Computed values

With HSE06, we obtain for a (110) slab of rocksalt lithium hydride (slab thickness = 11.4 Å) a conduction band minimum below the vacuum level of 0.90 eV.

With HSEsol, we obtain for a (11-20) slab of Zn2SSe (R3m) (slab thickness = 5.8 Å) a conduction band minimum below the vacuum level of 3.47 eV.

Calculations on a (11-20) slab of sodium bismuth sulfide (R-3m) (slab thickness = 6.0 Å) with PBE yield a conduction band minimum below the vacuum level of 3.94 eV.

With r²SCAN, we obtain for a (010) slab of AlBN2 (Pmc21) (slab thickness = 10.1 Å) a conduction band minimum below the vacuum level of 2.84 eV.

With PBEsol+D3(BJ), we obtain for an ultrathin sheet of Bi6TeS5Se3 (remark: doubtful) a conduction band minimum below the vacuum level of 4.94 eV.

With r²SCAN, we obtain for an ultrathin sheet of InGaSe2 (P3m1) (1-layer) (remark: doubtful) a conduction band minimum below the vacuum level of 4.09 eV.

With revPBE, we obtain for an ultrathin sheet of Hf2N2IBr (remark: doubtful) a conduction band minimum below the vacuum level of 4.24 eV.

Calculations on a sheet of In2SeS (P-3m1) (3 layers) with PBE+D3 (remark: doubtful) yield a conduction band minimum below the vacuum level of 4.97 eV.

With PBE, we obtain for an ultrathin sheet of BiSb3S4Te2 (remark: doubtful) a conduction band minimum below the vacuum level of 4.92 eV.

Calculations on an ultrathin sheet of 2H-tungsten ditelluride (2-layer slab) with HSE06@PBE yield a conduction band minimum below the vacuum level of 3.31 eV.

With HSE06@PBE, we obtain for a (010) slab of In2GaAlN4 (Cm) (slab thickness = 5.0 Å) a conduction band minimum below the vacuum level of 4.46 eV.

Calculations on a (0001) slab of 4H-germanium (6.7-Å-thick slab passivated with hydrogen) with LDA yield a conduction band minimum below the vacuum level of 3.24 eV.

With PBEsol, we obtain for a (010) slab of Ga3AsSb2 (Imm2) (slab thickness = 12.7 Å) a conduction band minimum below the vacuum level of 4.26 eV.

With PBEsol, we obtain for the (100) surface of α-cristobalite GeO2 (P41212) (10.0 Å film) a conduction band minimum below the vacuum level of 5.05 eV.

Calculations on an ultrathin sheet of WMoS4 (Pmma) (4-layer slab) with optB88-vdW yield a conduction band minimum below the vacuum level of 4.55 eV.

With PBEsol, we obtain for a (10-10) slab of BaCP2 (R-3m) (slab thickness = 9.0 Å) a conduction band minimum below the vacuum level of 3.63 eV.